Simulation summary

## adsorbed Al(CH3CH(CH2)CH3)(CH3) on the Al-terminated (110) facet of Al3Ti
rev-vdW-DF2 results
remark: some starts fell apart, so it may be short-lived
net Bader charge on the adsorbate: -0.09 e
work function change on adsorption (one adsorbate per 1.4 nm²): 0.02 eV
highest harmonic wavenumber of the adsorbate: 3000 cm-1

## gaseous InCl(NMe2), name: chloro(dimethylamido)indium
B2GP-PLYP-D3(BJ)//ωB97X-D3(BJ) results
remark: not checked against measurements
vertical ionization energy: 8.41 eV
adiabatic ionization energy (the cation is in loosely held pieces): 5.28 eV
vertical electron affinity: 1.70 eV
adiabatic electron affinity: 2.51 eV
anion vertical detachment energy: 3.09 eV

## Si2CN4 [Aea2], interstitial F
hybrid DFT (HSE06) results
remark: a lower state may be missing; the guest may have taken a host atom's site; this method missed its lab check on levels
zero phonon line (electron capture at charge 0): 4.30 eV
relaxation energy (electron capture at charge 0): 1.33 eV
emission peak if radiative (electron capture at charge 0): 2.97 eV
emission width at 300 K (electron capture at charge 0): 0.81 eV

## the gas-phase reaction MoO2Cl2 + NH3 → MoO2Cl(NH2) + HCl
transition-state theory on CCSD(T)//PBE0-D3(BJ) results
remark: not checked against measurements; the barrier from the reactants' complex may be much higher
log10 of the rate per molecule in s⁻¹ under 100 Pa of the co-reactant (200 °C): -5.1
log10 of the rate per molecule in s⁻¹ under 100 Pa of the co-reactant (300 °C): -3.7
log10 of the rate per molecule in s⁻¹ under 100 Pa of the co-reactant (400 °C): -2.7

## gas-phase reaction MgCp(NEt2) → MgCp + NEt2
a collision-limit estimate on ωB97M-V//PBE0-D3(BJ) results
remark: not checked against measurements
log10 of an upper bound on the high-pressure rate constant in s⁻¹ (200 °C): -14.9
log10 of an upper bound on the high-pressure rate constant in s⁻¹ (300 °C): -9.0
log10 of an upper bound on the high-pressure rate constant in s⁻¹ (400 °C): -4.9

## (0001) surface of graphite, one impact of a neutral 5 eV Ar atom, projectile launched 45° from the normal, aimed to miss one top-layer carbon atom by 1.47 Å and another by 0.92 Å, 0 K substrate
r²SCAN molecular dynamics results
remark: not checked against measurements; one trajectory, not a mean
number of the slab's bonds left broken: 0.00

## amorphous mixed oxide of indium, gallium and zinc in the atomic proportions 2:1:1, O atom (bonded to 2 In and 2 Zn; 2.71 Å from the defect) at interstitial H (charge -1; as a hydroxyl; nearest metals Zn at 2.5 Å, Ga at 2.8 Å, In at 2.8 Å, In at 3.0 Å and In at 3.0 Å)
DFT (r2SCAN) results
remark: such values missed their lab check; a learned potential made the glass; it may ionize in a larger cell; metals trap two of the electrons, and in HSE06 such forms are almost never as stable as charge +1
quadrupole coupling C_Q of ¹⁷O: -3.24 MHz
field-gradient asymmetry η: 0.39

## YIrSi [Pnma], DFT-r2SCAN optimised structure, b0 < a0 < c0
hybrid DFT (HSE06) results
product ρλ of resistivity and mean free path (constant mean free path, along a): 61.1 ×10⁻¹⁶ Ω m²
product ρλ of resistivity and mean free path (constant mean free path, along b): 26.9 ×10⁻¹⁶ Ω m²
product ρλ of resistivity and mean free path (constant mean free path, along c): 39.2 ×10⁻¹⁶ Ω m²
product ρλ of resistivity and mean free path (constant mean free path, from the conductivity's mean over directions): 37.9 ×10⁻¹⁶ Ω m²

## otherwise clean Si(001)-(2×1) surface, band of the bend of GeH bonded to Ge and two Si (4 modes per cell) at the reacting site before the step H* + H* → H2(g) (at the two atoms of one dimer (Ge-H and Ge-H)), simulation cell of 2.4 nm²
rev-vdW-DF2 results
harmonic wavenumber (intensity-weighted mean): 543 cm-1

## Si vacancy on the Pd/Si-terminated (0001) surface of Fe2P-type Pd2Si, lowest-energy termination, no surface reconstruction
RPBE results
remark: not checked against measurements; the crystal distorts easily, so it may depend on the cell
effective formation energy (against the bulk, stoichiometric crystal at 300 °C): 0.66 eV

## amorphous In-Ga oxide (In:Ga = 1:2), O atom (bonded to 3 Ga at 1.86 to 1.95 Å), defect-free, quenched sample 1
LAK on r²SCAN geometries results
remark: such values missed their lab check; a learned potential made the glass
quadrupole coupling C_Q of ¹⁷O: 4.10 MHz

## niobium at the Σ7 (21-30)[0001] symmetric tilt grain boundary in hcp ruthenium, on the Ru site under the strongest compression, 1 solute/0.61 nm²
DFT (r2SCAN) results
remark: this method missed its lab check
segregation energy from a substitutional site in bulk Ru (negative if bound): -0.23 eV